Calculated properties

Sr₂Cd₂In₆O₁₂Te in Fmm2 by r2SCAN+D3(BJ)-ATM (remark: doubtful: it includes the strain energy of another functional's geometry) → enthalpy of mixing ΔH_mix from the I4̄3m end members Sr₄In₆O₁₂Te and Cd₄In₆O₁₂Te 0.045 meV per atom